Simulation summary

| Formula | Space group | Case | Method | Remark | Result |
|---|---|---|---|---|---|
| Si$_{2}$CN$_{4}$ | Aea2 | (001) in-plane biaxial strain of +1% | DFT (PBE) | doubtful | hole mass (harmonic mean over directions) 1.984 m_e |
| Mn$_{2}$IrPd | P4/mmm | - | LDA (VWN) | - | magnetic moment 0.00 μB/atom |
| BST50 | Fm$\bar{3}$m | - | DFT (PBEsol) | - | lowest optical phonon at the zone centre (negative if imaginary) -133.2 cm⁻¹ |
| LaGd$_{3}$S$_{6}$ | P3m1 | - | r2SCAN+rVV10 | doubtful: it includes the strain energy of another functional's geometry | formation energy -2.38 eV/atom |